Simulation summary

Task: estimate the a mean-field microkinetic model on optB88-vdW//rev-vdW-DF2 (worse than guessing on published processes) result for thermal ALD of CoSi on Co/Si-terminated CoSi(100) using Co(CO)3(NO) and then SiH4 (doses: 10 Pa for 2 s then 100 Pa for 10 s, with 5 s purges) (remark: this model missed its lab check; growth from the precursor alone may be false; the model has no sink for the precursor's carbon, so any that stays limits growth; saturation is unsure, as dense layers rebuild the surface; no growth of CoSi, with solid Si3N4 favoured; that may be false, as this functional puts deposition too far uphill; the precursor alone deposits more if its residues can form a compound; not yet steady).
Answer: net Co growth per cycle at 200 °C 0.033 atoms/nm² and net Si growth per cycle at 200 °C 0.066 atoms/nm²

Q: What does a mean-field microkinetic model on rev-vdW-DF2 (worse than guessing on published processes) give for a thermal ALD recipe for CoSi2 that doses cobalt 2,4-pentanedionate (Co(acac)3) and then SiH3CH3 onto the Si-terminated CoSi2(111) substrate (doses: 10 Pa for 2 s then 100 Pa for 10 s, with 5 s purges, acac: acetylacetonate) (remark: this model missed its lab check; growth from the precursor alone may be false; the model has no sink for the precursor's carbon, so any that stays limits growth; no growth of CoSi2, with solid C favoured; that may be false, as this functional puts deposition too far uphill; not yet steady)?
A: The net Co growth per cycle at 200 °C is 0.00 atoms/nm², the net Si growth per cycle at 200 °C is 0.00 atoms/nm², the net Co growth per cycle at 300 °C is 0.00 atoms/nm² and the net Si growth per cycle at 300 °C is 0.00 atoms/nm².